Relaxed structures from a DFT study of the reaction Ti(N(CH3)2)3(Cp)* → Ti(cyclo[CCHCHCHCH])(N(CH3)2)3* + H* on Si-terminated C54-TiSi2(111) precovered with 13.2 H per nm²

They can include metastable forms and reference structures, such as a clean host or a free molecule. Learned potentials proposed many of the starting structures, and made any amorphous part.

A slab (H24Si64Ti32), relaxed in rev-vdW-DF2 with the first 40 atoms held:
120
Lattice="13.9682 0 0 -5.9337 13.0041 0 0 0 27.5" pbc="T T F"
Si 10.981 0.555 6
Si 1.509 2.181 6
Si 6.006 3.806 6
Si 10.502 5.432 6
Si 1.03 7.057 6
Si 5.526 8.683 6
Si -3.946 10.308 6
Si 0.551 11.934 6
Si 8.08 1.548 6.934
Si -1.392 3.174 6.934
Si 3.104 4.799 6.934
Si 7.601 6.425 6.934
Si -1.871 8.05 6.934
Si 2.625 9.676 6.934
Si 7.122 11.301 6.934
Si -2.35 12.927 6.934
Ti 13.449 0.798 7.256
Ti 3.977 2.423 7.256
Ti 8.473 4.049 7.256
Ti -0.999 5.674 7.256
Ti 3.498 7.3 7.256
Ti 7.994 8.925 7.256
Ti -1.478 10.551 7.256
Ti 3.019 12.176 7.256
Ti 6.051 0.165 8.19
Ti 10.548 1.791 8.19
Ti 1.076 3.416 8.19
Ti 5.572 5.042 8.19
Ti 10.068 6.667 8.19
Ti 0.597 8.293 8.19
Ti 5.093 9.918 8.19
Ti -4.379 11.544 8.19
Si 1.948 1.04 8.512
Si 6.445 2.666 8.512
Si 10.941 4.291 8.512
Si 1.469 5.917 8.512
Si 5.965 7.542 8.512
Si -3.506 9.168 8.512
Si 0.99 10.793 8.512
Si 5.486 12.419 8.512
Si 8.493 0.465 9.439
Si -0.924 2.055 9.41
Si 3.5 3.703 9.428
Si 8.058 5.297 9.415
Si -1.471 6.937 9.437
Si 3.053 8.548 9.415
Si 7.543 10.194 9.431
Si -1.913 11.804 9.415
Si 4.318 1.287 9.706
Si 8.813 2.921 9.694
Si -0.668 4.553 9.695
Si 8.357 7.781 9.692
Si 3.358 11.067 9.675
Si 7.853 12.66 9.725
Si 3.869 6.165 9.758
Si -1.133 9.409 9.751
Si 10.943 0.595 10.58
Si 5.952 3.909 10.572
Si 1.003 7.136 10.604
Si 5.522 8.752 10.65
Si -3.967 10.383 10.639
Si 1.443 2.25 10.691
Si 0.512 12.041 10.665
Si 10.37 5.502 10.801
Ti 1.319 9.642 10.935
Ti -3.672 12.868 10.927
Ti 11.294 3.06 10.953
Ti 6.372 6.384 10.967
Ti -3.15 8.001 11.046
Ti 5.843 11.244 11.015
Ti 6.774 1.555 11.086
Ti 1.801 4.759 11.105
Ti 7.877 9.033 11.827
Ti 3.891 2.551 11.891
Ti -1.114 5.746 11.917
Si 3.715 9.821 11.916
Ti 2.929 12.188 11.945
Si 4.683 0.136 12.047
Ti 13.37 0.777 11.983
Ti 8.312 4.081 11.951
Ti 3.478 7.28 12.037
Ti -1.547 10.544 12.034
Si 9.245 1.718 12.081
Si -0.272 3.288 12.1
Si 8.309 11.463 12.207
Si 4.503 4.985 12.257
Si 8.699 6.657 12.316
Si -0.479 8.216 12.268
H 2.797 3.939 12.504
H -2.092 7.242 12.46
Si 11.02 0.283 12.995
Si 10.836 4.227 12.967
Si 2.617 0.684 13.248
Si 6.129 3.078 13.231
Si 1.169 6.326 13.226
Si 6.063 7.539 13.198
Si -3.886 9.442 13.204
Si 1.027 10.689 13.216
H -0.083 2.21 13.296
H 7.054 4.364 13.384
H 3.814 5.947 13.378
H 2.145 7.581 13.407
H 4.534 8.116 13.423
H 6.682 8.994 13.404
H -1.209 9.168 13.356
H -2.947 10.717 13.404
H 4.092 11.978 13.423
H 7.897 12.539 13.379
H 2.997 2.21 13.549
H -0.463 11.295 13.463
H 1.673 12.128 13.458
H 9.464 4.333 13.713
H -2.314 5.376 13.664
H 8.985 6.592 13.804
H 6.261 6.927 14.555
H -3.628 8.807 14.554
H 1.24 10.05 14.557
H 2.618 0.223 14.677
H 6.205 2.608 14.664
H 1.238 5.867 14.664
